First-principles data

crystal	symmetry	system	theory	remark	result
amorphous 5:1:6 indium-gallium-zinc oxide	-	In atom (bonded to 6 O; 3.92 Å from the defect) at an O vacancy (charge 0; the missing O was bonded to 1 In and 3 Zn; nearest metals In at 1.5 Å, Zn at 1.5 Å, Zn at 2.4 Å, Zn at 2.9 Å and In at 3.5 Å)	LAK on r2SCAN geometries	such values missed their lab check, which had only other elements; a learned potential made the glass; it may ionize in a larger cell; the sign means little, as η is near 1	¹¹⁵In NMR quadrupolar coupling parameter C_Q -191 MHz
gas-phase dissociation GaCl3(py)⁺ → GaCl3 + pyridine⁺	-	py: pyridine	ωB97M-V//ωB97X-D3(BJ)	not checked against measurements	reaction energy for dissociation at 0 K 0.86 eV
indium gallium oxide (amorphous, 1 In per 5 Ga)	-	In atom (neighbours O at 2.05, 2.12, 2.14, 2.19, 2.42 and 2.52 Å; nearest metal Ga at 2.95 Å; 4.65 Å from the defect) at an O vacancy (charge +1; the missing O was bonded to 3 Ga; nearest metals Ga at 1.7 Å, Ga at 1.8 Å, Ga at 2.3 Å, Ga at 2.7 Å and Ga at 3.4 Å)	DFT (r2SCAN)	not checked against measurements; a learned potential made the glass; the structure isn't a minimum in HSE06; this method's Ga and In couplings were 30 to 70% too small in two measured radicals; the isotropic part lacks core polarization; this form is never the stable one in HSE06	isotropic part of the ¹¹⁵In hyperfine tensor 48.5 MHz; ¹¹⁵In HFCC (smallest-magnitude principal component) 44.5 MHz; ¹¹⁵In hyperfine coupling tensor principal component (intermediate in magnitude) 45.5 MHz; ¹¹⁵In HFCC (largest-magnitude principal component) 55.7 MHz
amorphous 2:1:1 indium-gallium-zinc oxide	-	Ga atom (neighbours O at 1.82, 1.83, 1.85 and 1.98 Å; nearest metal In at 3.09 Å; 2.33 Å from the defect) at interstitial H (charge +1; as a hydroxyl; nearest metals Ga at 2.3 Å, Zn at 2.5 Å, In at 2.7 Å, Ga at 2.7 Å and Zn at 2.8 Å)	HSE06 on r2SCAN geometries	such values missed their lab check; a learned potential made the glass	⁷¹Ga quadrupolar coupling constant C_Q 26.1 MHz; EFG asymmetry parameter η 0.23
reaction cyclo[C(CH2CH3)CH2CH2CHCH]* → EtCpH* + H* on Ni(111)	-	EtCpH: 1-ethylcyclopentadiene	optB88-vdW//rev-vdW-DF2	not checked against measurements	energy change of the surface reaction, each species adsorbed on its own -0.21 eV
amorphous HfO2 surface bearing 6.7 OH groups per nm²	-	reaction C4H12NOSi* + H* → C4H13NOSi at a full inhibitor layer of bis(dimethylamino)dimethylsilane (bound by SiMe2(NMe2)2 + H* → SiC4H12N* + C2H7N; 1.7 per nm²), surface cell area 1.19 nm²	transition-state theory on HSE06-D3(BJ)//r2SCAN+rVV10	r2SCAN+rVV10 missed its lab check on layers' densities and losses; one patch of a glass that a learned potential made	Arrhenius activation energy of the forward reaction at 250 °C 0.98 eV; log10 of the forward rate constant in s⁻¹ at 250 °C 1.9; base-10 logarithm of the reverse rate coefficient in s⁻¹ at 250 °C 12.8; Ea,des of the gaseous product at 250 °C (Arrhenius) 1.57 eV; log10 of the desorption rate constant of the gaseous product in s⁻¹ at 250 °C 5.1
HF2⁻-induced rupture of the Ge–O linkage of GeH3-OH in aqueous medium	-	3 additional explicit water molecules, 1 M etchant, associative pathway, not the lowest path found	DLPNO-CCSD(T)/CBS//B3LYP-D4 plus ωB97M-V/SMD solvation	this method missed its lab check; rough, as a constrained structure stands in for a saddle	Gibbs energy of activation at 25 °C taken as the largest increase from the reactants or any preceding minimum 63.7 kJ/mol
perovskite-type SrTiO3 co-doped on the Sr sublattice with 1 La and 1 Li per 8 formula units	-	lowest arrangement found, stress-free, space group Amm2, pseudocubic axes a ≤ b ≤ c	DFT (PBEsol)	not checked against measurements	length of lattice vector a 3.848 Å; lattice parameter b 3.904 Å; c-axis lattice constant 3.904 Å; V/Z 58.65 Å3; avg. ∠M–X–M (X = anion linking MX₆ octahedra) 165.9 deg; max(abs(α − 90°), abs(β − 90°), abs(γ − 90°)) 0.6 deg
MoP	#187	one H atom captured by the Mo monovacancy, hydrogen uptake from gaseous H2 at a site bordered by 2 Mo, counting the cost of creating the vacancy by moving one Mo to its elemental phase	RPBE on rescaled r2SCAN geometries	not checked against measurements	solution energy without ZPE correction 2.28 eV; energy of dissolution (r2SCAN ZPVE included) 2.33 eV
beta-Si3N4	-	B in an interstitial position (B_i), q = +1, defect density 1×10²⁰ cm⁻³, without phonon-carrier scattering, orientational average	r2SCAN + T-matrix and Boltzmann transport	this method missed its lab check on dopants that give free carriers; the defect's scattering is probably a little low; this method makes the pure crystal's conductivity far too high	lattice thermal conductivity (LTC) at T = 200 K 164 W m⁻¹ K⁻¹; lattice thermal conductivity (LTC) at T = 400 K 83.6 W m⁻¹ K⁻¹; lattice thermal conductivity (LTC) at T = 600 K 57.5 W m⁻¹ K⁻¹
antipolar o-ZrO2 (Pbca)	-	in-plane lattice fixed to the polar phase's (001) plane at +2% biaxial strain, most stable orientation of this phase	r2SCAN+rVV10	-	ECN of Zr 6.8; mean bond length of zirconium atoms 2.163 Å; ECN of O 3.4; mean bond length of oxygen atoms 2.161 Å
Al(CH3)Cl adsorbed on the (100) facet of RuAl with Al as the terminating layer	-	-	r2SCAN+rVV10//rev-vdW-DF2	the same calculation in rev-vdW-DF2 missed its lab check	energy of formation from Al(s), CH4(g), HCl(g) and H2(g) -1.31 eV